Simulation summary

| crystal | case | functional | remark | mean phonon-defect scattering rate from the force-constant change alone (2 THz) [ns⁻¹] | mean phonon-defect scattering rate from the force-constant change alone (3 THz) [ns⁻¹] | mean phonon-defect scattering rate from the force-constant change alone (4 THz) [ns⁻¹] | mean phonon-defect scattering rate from the force-constant change alone (6 THz) [ns⁻¹] | mean phonon-defect scattering rate from the force-constant change alone (8 THz) [ns⁻¹] | mean phonon-defect scattering rate from the force-constant change alone (12 THz) [ns⁻¹] |
|---|---|---|---|---|---|---|---|---|---|
| 4H-SiC | Te_{C} center, 4H polytype, quasicubic carbon site, +2 charge state, defect density 1 × 10²⁰ cm⁻³, without phonon-electron scattering | r²SCAN + T-matrix and Boltzmann transport | this method missed its lab check on dopants that give free carriers; the defect's scattering is probably a little low | 0.095 | 0.55 | 2.2 | 95 | 130 | 110 |